Simulation summary

With r²SCAN+SOC, we obtain for Au2MgSiS4 (space group Pmn2_1, #31) a calculated band gap Eg of 2.13 eV.

Calculations on Ta2VCrCo2 (space group C2/m, #12) with r²SCAN yield a density of states within about 0.2 eV of the Fermi energy of 1.268 states/eV per atom.